1. diamond cubic Si (Fd-3m), As on Si's site next to interstitial N, charge +1, spin 1/2, about C1 symmetry, nucleus: Si with 1 N at 1.74 Å, 2 Si at 2.33 to 2.46 Å and 1 As at 2.40 Å, 2.98 Å from the atom with the most spin: DD-PBE0 on HSE06 geometries (remark: this charge is never the stable one; the isotropic part lacks core polarization) Si-29 contact hyperfine constant -82.0 MHz, axial component b of the ²⁹Si hyperfine tensor (A∥ = a + 2b) -1.07 MHz